(001)-oriented SrRuO3/P4mm-BaTiO3/SrRuO3 heterostructure with SrO-terminated electrodes under short-circuit boundary conditions, 17 cation planes thick, ending in TiO2, cubic perovskite SrRuO3 strained to fit the film, abrupt single-domain model, with Zr in place of all the outermost cations at its top interface, polarized away from the top interface, planes counted from the interface that the polarization points away from; r2SCAN+rVV10 (remark: not checked against measurements); cation–anion polar displacement along the film normal in cation plane 1: 0.23 Å; cation–anion polar displacement along the film normal in cation plane 2: 0.08 Å; cation–anion polar displacement along the film normal in cation plane 3: 0.10 Å; cation–anion polar displacement along the film normal in cation plane 4: 0.10 Å; cation–anion polar displacement along the film normal in cation plane 5: 0.11 Å; cation–anion polar displacement along the film normal in cation plane 6: 0.09 Å
wurtzite Al0.67Sc0.33N(0001) film sandwiched between two Pt(111) electrodes under short-circuit boundary conditions, 8 cation planes thick, ordered alloy with zigzag chains of the rarer cation, at +1% biaxial strain, fcc Pt strained to fit the film, abrupt single-domain model, planes counted from the interface that the polarization points away from; r2SCAN+rVV10 (remark: not checked against measurements); cation–anion polar displacement along the film normal in cation plane 1: 0.41 Å; cation–anion polar displacement along the film normal in cation plane 2: 0.48 Å; cation–anion polar displacement along the film normal in cation plane 3: 0.48 Å; cation–anion polar displacement along the film normal in cation plane 4: 0.47 Å; cation–anion polar displacement along the film normal in cation plane 5: 0.48 Å; cation–anion polar displacement along the film normal in cation plane 6: 0.47 Å
ferroelectric o-phase (Pca21) Hf0.5Zr0.5O2 (111) layer between two grounded Ru (0001) contacts, 6 cation planes thick, ordered alloy, hcp Ru strained to fit the film, abrupt single-domain model, polarization counted from cubic fluorite, with W in place of all the outermost cations and 1 O added for each outermost cation at its top interface, polarized toward the top interface, planes counted from the interface that the polarization points away from; r2SCAN+rVV10 (remark: not checked against measurements; the film became distorted at an interface); cation–anion polar displacement along the film normal in cation plane 1: 0.13 Å; cation–anion polar displacement along the film normal in cation plane 2: 0.16 Å; cation–anion polar displacement along the film normal in cation plane 3: 0.15 Å; cation–anion polar displacement along the film normal in cation plane 4: 0.15 Å; cation–anion polar displacement along the film normal in cation plane 5: 0.13 Å; cation–anion polar displacement along the film normal in cation plane 6: 0.26 Å